MS2 run on orthorhombic TaVW2 intermetallic [Imm2, #44] finished: density of states within about 0.2 eV of the Fermi level = 0.763 states/eV per atom, mean Fermi velocity = 5.056 10⁵ m/s
DFT-LDA run on Au5Ni [P4/mmm] finished: density of states within about 0.2 eV of the Fermi level = 0.432 states/eV per atom
MS-B86bl run on tetragonal potassium sulfide KS8 [I-4m2, #119] finished: density of states within about 0.2 eV of the Fermi level = 0.691 states/eV per atom
r2SCAN meta-GGA run on tetragonal Zr5Co intermetallic [P4/mmm, #123], +4.5% shear strain between [100] and [001] finished: density of states within about 0.2 eV of the Fermi level = 1.062 states/eV per atom, energy relative to the unstrained cell = 6.129 meV/atom, shear stress = 2.088 GPa
WC run on Au3Zn [Cmmm] finished: density of states within about 0.2 eV of the Fermi level = 0.298 states/eV per atom, mean Fermi velocity = 9.151 10⁵ m/s
DFT-LDA run on CuRh3 [P4/mmm], on the lattice of IrRh3 finished: density of states within about 0.2 eV of the Fermi level = 1.139 states/eV per atom, mean Fermi velocity = 3.550 10⁵ m/s
r2SCAN meta-GGA run on cubic Mn2OsSn intermetallic [F-43m, #216] finished: density of states within about 0.2 eV of the Fermi level = 0.295 states/eV per atom, mean Fermi velocity = 4.928 10⁵ m/s, spin polarisation near the Fermi level = 50.40 %, largest spin moment on one atom = 4.072 μB
r2SCAN meta-GGA run on RhNiCd2 [P4/mmm] finished: density of states within about 0.2 eV of the Fermi level = 0.374 states/eV per atom, mean Fermi velocity = 5.038 10⁵ m/s
r²SCAN+D3(BJ) run on BTe [Fmm2], on the lattice of BSe finished: density of states within about 0.2 eV of the Fermi level = 0.087 states/eV per atom
optB86b-vdW run on Mg2Y3Hf [P4/mmm] finished: density of states within about 0.2 eV of the Fermi level = 1.070 states/eV per atom
rVV10 run on rhombohedral Si3Te4 [R-3m, #166] (remark: doubtful) finished: density of states within about 0.2 eV of the Fermi level = 0.517 states/eV per atom
r²SCAN+rVV10 run on tetragonal LaCoAl5 intermetallic [P4/mmm, #123], at 6 GPa finished: density of states within about 0.2 eV of the Fermi level = 0.246 states/eV per atom
DFT (PBEsol) run on AgNi2AlO4 [I-42m], on the lattice of AgZn2AlO4 finished: density of states within about 0.2 eV of the Fermi level = 0.369 states/eV per atom, spin polarisation near the Fermi level = -98.31 %, largest spin moment on one atom = 1.500 μB
vdW-DF3-opt1 run on rhombohedral lead telluride Pb2Te3 [R-3m, #166] finished: density of states within about 0.2 eV of the Fermi level = 0.839 states/eV per atom
r2SCAN meta-GGA run on Mo4Al3 [P6/mmm] finished: density of states within about 0.2 eV of the Fermi level = 0.548 states/eV per atom
DFT (PBEsol) run on hexagonal close-packed aluminum finished: density of states within about 0.2 eV of the Fermi level = 0.410 states/eV per atom, mean Fermi velocity = 15.08 10⁵ m/s
r2SCAN meta-GGA run on tetragonal lutetium gold silicide LuAu2Si2 [I4/mmm, #139] finished: density of states within about 0.2 eV of the Fermi level = 0.208 states/eV per atom
rVV10 run on trigonal Pt2TiS2Se4 [P3m1, #156], -1% biaxial strain in the (0001) plane finished: density of states within about 0.2 eV of the Fermi level = 0.276 states/eV per atom, energy relative to the unstrained cell = 1.973 meV/atom, mean in-plane stress, positive in tension = -1.492 GPa
AM05 run on tetragonal Al2PdIr2FeTi2 [P-4m2, #115], -1% biaxial strain in the (001) plane finished: density of states within about 0.2 eV of the Fermi level = 0.493 states/eV per atom, spin polarisation near the Fermi level = 30.37 %, largest spin moment on one atom = 0.735 μB
PBEsol+SOC run on tetragonal Bi2Zr2Sc4ON [I4/mmm, #139] finished: density of states within about 0.2 eV of the Fermi level = 0.874 states/eV per atom
AM05 run on tetragonal Au2AgZn intermetallic [P4/mmm, #123], at 6 GPa finished: density of states within about 0.2 eV of the Fermi level = 0.266 states/eV per atom, mean Fermi velocity = 10.58 10⁵ m/s
DFT (PBEsol) run on monoclinic beryllium selenide BeSe2 [C2/m, #12] finished: density of states within about 0.2 eV of the Fermi level = 0.218 states/eV per atom, mean Fermi velocity = 4.463 10⁵ m/s
HSE06 hybrid DFT run on RuAl [P4mm] finished: density of states within about 0.2 eV of the Fermi level = 0.460 states/eV per atom
DFT (PBEsol) run on trigonal AlGa2N2P [P3m1, #156], -2% biaxial strain in the (11-20) plane finished: density of states within about 0.2 eV of the Fermi level = 0.088 states/eV per atom, Drude plasma energy (mean over directions) = 2.054 eV, resistivity times mean free path, ρλ (mean over directions) = 56.87 10⁻¹⁶ Ω m², energy relative to the unstrained cell = 9.981 meV/atom, mean in-plane stress, positive in tension = -5.926 GPa